First-principles data

At the HSE level, Fr6Rb2Cu5Ag3 (Fmmm) shows a mixing enthalpy with respect to Pmmm Fr3RbAg4 and Pmmm Fr3RbCu4 of 1.359 meV/atom.

At the BEEF-vdW level, AgCu3Fr3Rb (Fmmm, no. 69) (remark: doubtful: it includes the strain energy of another functional's geometry) shows a mixing enthalpy with respect to Pmmm Fr3RbAg4 and Pmmm Fr3RbCu4 of 1.320 meV/atom.